r2SCAN+rVV10 run on Ba2Pd2Sb [C2/c, monoclinic] finished: formation energy per atom = -0.85 eV per atom
DFT-r2SCAN run on Zr2TiIn [P4/mmm, tetragonal] finished: formation energy per atom = -0.25 eV per atom
r2SCAN+rVV10 run on BiPuCl6 [R-3, rhombohedral] finished: formation energy per atom = -1.81 eV per atom
DFT-r2SCAN run on La2CuAl [P2_1/m, monoclinic] finished: formation energy per atom = -0.29 eV per atom